DFT results

With HSE06, we obtain for Sr2ZnTeO6 (P2_1/c) a magnetic moment of 0.00 μB/atom. Calculations on La2Pd5Ge2 (R-3m) with r²SCAN yield a magnetic moment of 0.00 μB/atom. Calculations on NaSrTa2O6 (Cmmm) with r²SCAN yield a magnetic moment of 0.00 μB/atom. With r²SCAN, we obtain for ScZr7 (P-6m2) a magnetic moment of 0.00 μB/atom.